When a Ca dopant on an Al site in cubic Al8SbAs7 (F-43m) (ordered-alloy host, Wyckoff position 16e, coordinated by 4 As atoms (mean bond length 2.48 Å)) is calculated with r2SCAN meta-GGA, the shortest Ca–As bond length, q = -1 is 2.76 angstrom and the magnitude of the Ca displacement from its lattice site for defect charge -1 is 0.04 angstrom.